Calculated properties

Within DD-PBE0 on HSE06 geometries, a complex of a substitutional C atom and an interstitial H atom (C_{Ge}–H_{i}) in Ge-I (at the measured lattice, charge 0, spin 1/2, about C3v symmetry, nucleus: Ge with 4 Ge at 2.41 to 2.45 Å, 2.41 Å from the atom with the most spin, mean of 3 alike) (remark: the isotropic part lacks core polarization) is found to have an isotropic hyperfine coupling A_iso of the ⁷³Ge nucleus of 2.59 MHz and a uniaxial part (A∥ − A_iso)/2 of the Ge-73 hyperfine tensor of -0.85 MHz.

Within PBEsol on HSE06 geometries, Hg on Ge's site in rutile GeO2 (P42/mnm) (charge +1, spin 1/2, about D2h symmetry, nucleus: Ge with 6 O at 1.86 to 1.94 Å, 3.49 Å from the atom with the most spin, mean of 4 alike) (remark: the isotropic part lacks core polarization) is found to have an isotropic hyperfine coupling A_iso of the ⁷³Ge nucleus of 0.20 MHz and a uniaxial part (A∥ − A_iso)/2 of the Ge-73 hyperfine tensor of -0.06 MHz.

Within PBEsol on HSE06 geometries, Ag replacing Si (Ag_{Si}) in zinc-blende SiGe (F-43m, no. 216) (an ordered alloy, charge -2, spin 1/2, about C1 symmetry, nucleus: Ge with 3 Si at 2.37 to 2.39 Å and 1 Ag at 2.49 Å, with the most spin) (remark: the isotropic part lacks core polarization) is found to have an isotropic hyperfine coupling A_iso of the ⁷³Ge nucleus of -56.0 MHz and a uniaxial part (A∥ − A_iso)/2 of the Ge-73 hyperfine tensor of -9.39 MHz.